NaPtCrO$_{4}$ (P2$_{1}$/m, #11) | r2SCAN+U | magnetic moment per atom: 0.00 μB per atom